Calculated properties

With PBE, we obtain for a two-dimensional crystal of ordered Hf₀.₅Zr₀.₅S₂ (isotropic in-plane strain of +1.5%) a strain energy of 5.096 meV per atom and a mean in-plane stress (σ_xx + σ_yy)/2 (negative in compression) of 1.348 N/m.

With PET-MAD-S 1.6 (machine-learned potential), we obtain for Al3PAs2 (P3m1) (+1% biaxial strain in the (11-20) plane) a strain energy of 2.167 meV per atom and an average in-plane normal stress (+ tensile, − compressive) of 1.526 GPa.

With PBE0, we obtain for Ba₃Sr₃Sn₂S₂ (barium strontium tin sulfide) (P4̄m2) a calculated direct band gap of 0.857 eV.

With LDA, we obtain for RbBiF₄ (rubidium bismuth fluoride) (R3̄m) a bulk modulus K of 62 GPa.

With r2SCAN+D3(BJ), we obtain for BInNP (P6̄m2) a calculated direct band gap of 0.965 eV.

When BP (F-43m) is measured, the band gap is 2.0 eV (298 K). With HSE06@PBE, we obtain for BP (P-6m2) a calculated energy gap of 1.05 eV.

Calculations on As₂B₃GaN₂ (R3m) with PET-OMat-S (machine-learned potential) yield a volume per atom of 11.5 Å³ per atom.

Calculations on ZnAu₂Sb₂ (zinc gold antimonide) (I4/mmm) with PBE yield an electronic density of states near the Fermi level (within about 0.2 eV) of 0.511 states/eV per atom.